Calculated properties

| compound | case | method | remark | result |
|---|---|---|---|---|
| B and La co-doped wurtzite AlN (12.5% and 12.5% of cation sites, respectively) | stress-free, Al36B6La6N48 SQS supercell, one configuration, monodomain | r2SCAN+rVV10 | this method missed its lab check; uncertain, as one strain is very soft | piezoelectric modulus d33 8.2 pm/V; piezoelectric modulus d31 -3.2 pm/V; piezoelectric modulus d15 -9.0 pm/V |
| gadolinium-doped wurtzite AlN (16.7% of cation sites) | stress-free, Al40Gd8N48 SQS supercell, one configuration, monodomain | HSE06 | the same calculation in r2SCAN+rVV10 missed its lab check | piezoelectric modulus d33 8.3 pm/V; piezoelectric modulus d31 -3.7 pm/V; piezoelectric modulus d15 -4.3 pm/V; effective d33,f of a film clamped by its substrate, along c 5.40 pm/V |
| Be and Sn co-doped wurtzite GaN (25% and 25% of cation sites, respectively) | stress-free, Ga24Be12Sn12N48 SQS supercell, one configuration, monodomain | LDA | the same calculation in r2SCAN+rVV10 missed its lab check | piezoelectric modulus d33 4.8 pm/V; piezoelectric modulus d31 -2.4 pm/V; piezoelectric modulus d15 -3.2 pm/V; effective d33,f of a film clamped by its substrate, along c 3.36 pm/V |
| Ca and Ta co-doped wurtzite GaN (4.17% and 2.08% of cation sites, respectively) | stress-free, Ga45Ca2TaN48 SQS supercell, one configuration, monodomain | LDA | the same calculation in r2SCAN+rVV10 missed its lab check | piezoelectric modulus d33 3.6 pm/V; piezoelectric modulus d31 -1.8 pm/V; piezoelectric modulus d15 -3.7 pm/V; effective d33,f of a film clamped by its substrate, along c 2.49 pm/V |
| Sr-doped polar orthorhombic HfO2 (Pca2₁) with Sr on 3.12% of cation sites and charge-compensating vacancies on 1.56% of O sites | fully relaxed (zero stress), one Hf31SrO63 SQS realization, single ferroelectric domain, Voigt axes 1 ∥ long lattice vector and 3 ∥ P counted from fluorite | r2SCAN+rVV10 | not checked against measurements | piezoelectric modulus d33 -2.1 pm/V; piezoelectric modulus d31 -2.2 pm/V; piezoelectric modulus d32 -2.4 pm/V; piezoelectric modulus d15 -2.6 pm/V; piezoelectric modulus d24 5.8 pm/V; effective d33,f of a film clamped by its substrate, along c -3.60 pm/V |
| Li and P co-doped wurtzite GaN (8.33% and 8.33% of cation sites, respectively) | stress-free, Ga40Li4P4N48 SQS supercell, one configuration, monodomain | PBEsol | the same calculation in r2SCAN+rVV10 missed its lab check; functionals disagree widely | piezoelectric modulus d33 2.3 pm/V; effective d33,f of a film clamped by its substrate, along c 1.49 pm/V |
| Ca and Ta co-doped wurtzite AlN (8.33% and 4.17% of cation sites, respectively) | stress-free, Al42Ca4Ta2N48 SQS supercell, one configuration, monodomain | LDA | the same calculation in r2SCAN+rVV10 missed its lab check | piezoelectric modulus d33 9.8 pm/V; piezoelectric modulus d31 -3.9 pm/V; piezoelectric modulus d15 -3.8 pm/V; effective d33,f of a film clamped by its substrate, along c 6.46 pm/V |
| wurtzite GaN doped with Zn on 6.25% of cation sites and charge-compensated by vacancies on 2.08% of the N sites | stress-free, Ga45Zn3N47 SQS supercell, one configuration, monodomain | HSE06 | the same calculation in r2SCAN+rVV10 missed its lab check | piezoelectric modulus d33 2.8 pm/V; piezoelectric modulus d31 -1.4 pm/V; piezoelectric modulus d15 -3.2 pm/V; effective d33,f of a film clamped by its substrate, along c 2.11 pm/V |
| oxygen-deficient ferroelectric o-phase Hf0.25Zr0.75O2 (Pca2_1), uncompensated, O-site vacancy fraction 1.56% | fully relaxed (zero stress), one Zr24Hf8O63 SQS realization, single ferroelectric domain, Voigt axes 1 ∥ long lattice vector and 3 ∥ P counted from fluorite | HSE06 | not checked against measurements | piezoelectric modulus d33 -2.3 pm/V; piezoelectric modulus d31 -3.6 pm/V; piezoelectric modulus d32 -2.2 pm/V; piezoelectric modulus d15 -3.4 pm/V; piezoelectric modulus d24 6.7 pm/V; effective d33,f of a film clamped by its substrate, along c -3.94 pm/V |
| Fe-doped polar orthorhombic Hf0.5Zr0.5O2 (Pca2₁) with Fe on 18.8% of cation sites and charge-compensating vacancies on 4.69% of O sites | fully relaxed (zero stress), one Hf13Zr13Fe6O61 SQS realization, single ferroelectric domain, Voigt axes 1 ∥ long lattice vector and 3 ∥ P counted from fluorite | PBEsol | not checked against measurements; the gap is narrow, which makes responses unsure; an electronic state is unsure | piezoelectric modulus d33 -3.2 pm/V; piezoelectric modulus d31 -2.1 pm/V; piezoelectric modulus d32 -2.3 pm/V; piezoelectric modulus d15 -1.9 pm/V; piezoelectric modulus d24 10.3 pm/V; effective d33,f of a film clamped by its substrate, along c -4.70 pm/V |
| In and La co-doped wurtzite AlN (8.33% and 8.33% of cation sites, respectively) | stress-free, Al40In4La4N48 SQS supercell, one configuration, monodomain | r2SCAN | the same calculation in r2SCAN+rVV10 missed its lab check | piezoelectric modulus d33 6.1 pm/V; piezoelectric modulus d31 -2.6 pm/V; piezoelectric modulus d15 -5.1 pm/V; effective d33,f of a film clamped by its substrate, along c 4.36 pm/V |
| polar o-ZrO2 with 3.12% of the cations replaced by C | fully relaxed (zero stress), one Zr31CO64 SQS realization, single ferroelectric domain, Voigt axes 1 ∥ long lattice vector and 3 ∥ P counted from fluorite | LDA | not checked against measurements | piezoelectric modulus d33 -2.5 pm/V; piezoelectric modulus d31 -0.6 pm/V; piezoelectric modulus d32 -2.7 pm/V; piezoelectric modulus d15 -1.7 pm/V; piezoelectric modulus d24 8.3 pm/V; effective d33,f of a film clamped by its substrate, along c -3.71 pm/V |
| wurtzite AlN with Y on 16.7% of the cation sites, with the dopants confined to every second basal plane | stress-free, Al40Y8N48 cell, single domain | PBEsol | the same calculation in r2SCAN+rVV10 missed its lab check | piezoelectric modulus d33 9.5 pm/V; piezoelectric modulus d31 -4.0 pm/V; piezoelectric modulus d15 -5.1 pm/V; effective d33,f of a film clamped by its substrate, along c 6.11 pm/V |
| wurtzite GaN with La on 25% of the cation sites | stress-free, one quasi-random Ga36La12N48 cell, single domain | r2SCAN+rVV10 | this method missed its lab check | piezoelectric modulus d33 7.9 pm/V; piezoelectric modulus d31 -4.6 pm/V; piezoelectric modulus d15 -10.8 pm/V; effective d33,f of a film clamped by its substrate, along c 4.17 pm/V |
| wz-AlN:B (8.33 at.% of cations) with B in unbroken [0001] columns | monodomain state, Al44B4N48 cell at its equilibrium lattice parameters | HSE06 | the same calculation in r2SCAN+rVV10 missed its lab check | piezoelectric modulus d33 5.1 pm/V; piezoelectric modulus d31 -2.0 pm/V; piezoelectric modulus d15 -2.0 pm/V; effective d33,f of a film clamped by its substrate, along c 3.92 pm/V |
| polar orthorhombic (Pca21) Hf0.5Zr0.5O2 with Mg on 3.12% of the cation sites and compensating vacancies on 1.56% of the O sites | stress-free, one quasi-random Zr16Hf15MgO63 cell, single domain, axis 1 the long one and 3 along the polarization as counted from fluorite | r2SCAN+rVV10 | not checked against measurements | piezoelectric modulus d33 -1.9 pm/V; piezoelectric modulus d31 -2.2 pm/V; piezoelectric modulus d32 -2.6 pm/V; piezoelectric modulus d15 -2.6 pm/V; piezoelectric modulus d24 7.9 pm/V; effective d33,f of a film clamped by its substrate, along c -3.45 pm/V |
| hafnium-doped wurtzite GaN (6.25% of the cation sites) with 2.08% compensating cation vacancies | stress-free, Ga44Hf3N48 SQS supercell, one configuration, monodomain | r2SCAN+rVV10 | this method missed its lab check | piezoelectric modulus d33 3.6 pm/V; piezoelectric modulus d31 -1.6 pm/V; piezoelectric modulus d15 -3.4 pm/V; effective d33,f of a film clamped by its substrate, along c 2.64 pm/V |
| Sc,V-codoped polar orthorhombic ZrO2 (Pca2₁) with 9.38% Sc and 9.38% V on the cation sites | fully relaxed (zero stress), one Zr26Sc3V3O64 SQS realization, single ferroelectric domain, Voigt axes 1 ∥ long lattice vector and 3 ∥ P counted from fluorite | r2SCAN+rVV10 | not checked against measurements; functionals disagree widely | piezoelectric modulus d33 -0.8 pm/V; effective d33,f of a film clamped by its substrate, along c -2.55 pm/V |
| wurtzite-structure ZnS | stress-free, single domain | HSE06 | not checked against measurements | piezoelectric modulus d33 1.8 pm/V; piezoelectric modulus d31 -1.2 pm/V; piezoelectric modulus d15 -3.3 pm/V; effective d33,f of a film clamped by its substrate, along c 1.08 pm/V |
| wurtzite GaN with Be on 16.7% of the cation sites and Sn on 16.7% of the cation sites | stress-free, one quasi-random Ga32Be8Sn8N48 cell, single domain | LDA | the same calculation in r2SCAN+rVV10 missed its lab check | piezoelectric modulus d33 3.6 pm/V; piezoelectric modulus d31 -1.8 pm/V; piezoelectric modulus d15 -3.5 pm/V; effective d33,f of a film clamped by its substrate, along c 2.58 pm/V |
| polar o-Hf0.5Zr0.5O2 with 12.5% of the cations replaced by Te | fully relaxed (zero stress), one Hf14Zr14Te4O64 SQS realization, single ferroelectric domain, Voigt axes 1 ∥ long lattice vector and 3 ∥ P counted from fluorite | HSE06 | not checked against measurements; functionals disagree widely | piezoelectric modulus d33 0.4 pm/V; effective d33,f of a film clamped by its substrate, along c -1.16 pm/V |
| Mg and Si co-doped wurtzite Al0.75Sc0.25N (2.08% and 2.08% of cation sites, respectively) | stress-free, Al34Sc12SiMgN48 SQS supercell, one configuration, monodomain | HSE06 | the same calculation in r2SCAN+rVV10 missed its lab check | piezoelectric modulus d33 14.1 pm/V; piezoelectric modulus d31 -5.3 pm/V; piezoelectric modulus d15 -2.6 pm/V; effective d33,f of a film clamped by its substrate, along c 8.75 pm/V |
| In,Nb-codoped polar orthorhombic HfO2 (Pca2₁) with 12.5% In and 12.5% Nb on the cation sites | fully relaxed (zero stress), one Hf24In4Nb4O64 SQS realization, single ferroelectric domain, Voigt axes 1 ∥ long lattice vector and 3 ∥ P counted from fluorite | r2SCAN | not checked against measurements | piezoelectric modulus d33 -1.8 pm/V; piezoelectric modulus d31 -8.7 pm/V; piezoelectric modulus d32 -1.4 pm/V; piezoelectric modulus d15 -5.8 pm/V; piezoelectric modulus d24 7.3 pm/V; effective d33,f of a film clamped by its substrate, along c -4.12 pm/V |
| La,Al-codoped polar orthorhombic (Pca2_1) Hf0.5Zr0.5O2 with La on 6.25% and Al on 6.25% of the cation sites and compensating vacancies on 3.12% of the O sites | fully relaxed (zero stress), one Hf14Zr14La2Al2O62 SQS realization, single ferroelectric domain, Voigt axes 1 ∥ long lattice vector and 3 ∥ P counted from fluorite | HSE06 | not checked against measurements; the polar phase is strongly distorted | piezoelectric modulus d33 -2.4 pm/V; piezoelectric modulus d31 -2.2 pm/V; piezoelectric modulus d32 -3.5 pm/V; piezoelectric modulus d15 -4.7 pm/V; piezoelectric modulus d24 12.9 pm/V; effective d33,f of a film clamped by its substrate, along c -3.91 pm/V |
| indium-doped wurtzite Al0.75Sc0.25N (12.5% of cation sites) | stress-free, Al30Sc12In6N48 SQS supercell, one configuration, monodomain | r2SCAN | the same calculation in r2SCAN+rVV10 missed its lab check | piezoelectric modulus d33 12.9 pm/V; piezoelectric modulus d31 -5.0 pm/V; piezoelectric modulus d15 -3.1 pm/V; effective d33,f of a film clamped by its substrate, along c 7.90 pm/V |
| Er-doped polar orthorhombic HfO2 (Pca2₁) with Er on 12.5% of cation sites and charge-compensating vacancies on 3.12% of O sites | fully relaxed (zero stress), one Hf28Er4O62 SQS realization, single ferroelectric domain, Voigt axes 1 ∥ long lattice vector and 3 ∥ P counted from fluorite | PBEsol | not checked against measurements | piezoelectric modulus d33 -1.0 pm/V; piezoelectric modulus d31 3.1 pm/V; piezoelectric modulus d32 -3.5 pm/V; piezoelectric modulus d15 5.4 pm/V; piezoelectric modulus d24 9.5 pm/V; effective d33,f of a film clamped by its substrate, along c -1.30 pm/V |
| Ge,Ti-codoped polar orthorhombic Hf0.5Zr0.5O2 (Pca2₁) with 6.25% Ge and 6.25% Ti on the cation sites | fully relaxed (zero stress), one Hf14Zr14Ge2Ti2O64 SQS realization, single ferroelectric domain, Voigt axes 1 ∥ long lattice vector and 3 ∥ P counted from fluorite | r2SCAN | not checked against measurements; uncertain, as one strain is very soft; functionals disagree widely | piezoelectric modulus d33 -14.6 pm/V |
| Li and Hf co-doped wurtzite AlN (4.17% and 8.33% of cation sites, respectively) | stress-free, Al42Hf4Li2N48 SQS supercell, one configuration, monodomain | HSE06 | the same calculation in r2SCAN+rVV10 missed its lab check | piezoelectric modulus d33 8.6 pm/V; piezoelectric modulus d31 -3.4 pm/V; piezoelectric modulus d15 -2.7 pm/V; effective d33,f of a film clamped by its substrate, along c 6.06 pm/V |
| HfO2 (polar orthorhombic, No. 29) doped with Nb on 3.12% of cation sites and N on 1.56% of anion sites | fully relaxed (zero stress), one Hf31NbO63N SQS realization, single ferroelectric domain, Voigt axes 1 ∥ long lattice vector and 3 ∥ P counted from fluorite | LDA | not checked against measurements | piezoelectric modulus d33 -2.3 pm/V; piezoelectric modulus d31 -1.7 pm/V; piezoelectric modulus d32 -1.9 pm/V; piezoelectric modulus d15 -1.9 pm/V; piezoelectric modulus d24 7.8 pm/V; effective d33,f of a film clamped by its substrate, along c -3.51 pm/V |
| indium-doped wurtzite AlN (33.3% of cation sites) | stress-free, Al32In16N48 SQS supercell, one configuration, monodomain | HSE06 | the same calculation in r2SCAN+rVV10 missed its lab check | piezoelectric modulus d33 5.4 pm/V; piezoelectric modulus d31 -2.5 pm/V; piezoelectric modulus d15 -4.1 pm/V; effective d33,f of a film clamped by its substrate, along c 3.84 pm/V |
| Ca-doped polar orthorhombic Hf0.25Zr0.75O2 (Pca2₁) with Ca on 3.12% of cation sites and charge-compensating vacancies on 1.56% of O sites | fully relaxed (zero stress), one Zr24Hf7CaO63 SQS realization, single ferroelectric domain, Voigt axes 1 ∥ long lattice vector and 3 ∥ P counted from fluorite | PBEsol | not checked against measurements | piezoelectric modulus d33 -2.1 pm/V; piezoelectric modulus d31 -1.6 pm/V; piezoelectric modulus d32 -3.2 pm/V; piezoelectric modulus d15 -2.6 pm/V; piezoelectric modulus d24 8.9 pm/V; effective d33,f of a film clamped by its substrate, along c -3.70 pm/V |
| hafnium-doped wurtzite ZnO (4.17% of the cation sites) with 4.17% compensating cation vacancies | stress-free, Zn44Hf2O48 SQS supercell, one configuration, monodomain | r2SCAN | the same calculation in r2SCAN+rVV10 missed its lab check | piezoelectric modulus d33 14.5 pm/V; piezoelectric modulus d31 -6.8 pm/V; piezoelectric modulus d15 -13.1 pm/V; effective d33,f of a film clamped by its substrate, along c 6.17 pm/V |